Crystal & System & Functional & Remark & Activation barrier from the separately adsorbed reactants [eV] \\
\hline
reaction Cu(acac)* + O* → Cu(CH3C(O)CHC(CH2)O)* + OH* on Cu(111) & acac: acetylacetonate & rev-vdW-DF2 & this method missed its lab check & 0.64 \\